## triclinic AlTi3S6 (P-1)
r2SCAN results
mean atoms-in-molecules (AIM) basin volume for Al: 4.6 Å^3
mean atoms-in-molecules (AIM) basin volume for Ti: 9.4 Å^3
mean atoms-in-molecules (AIM) basin volume for S: 24.4 Å^3

## triclinic Ti5Ta4W2 (P-1)
r2SCAN results
mean atoms-in-molecules (AIM) basin volume for Ti: 13.3 Å^3
mean atoms-in-molecules (AIM) basin volume for Ta: 19.5 Å^3
mean atoms-in-molecules (AIM) basin volume for W: 22.3 Å^3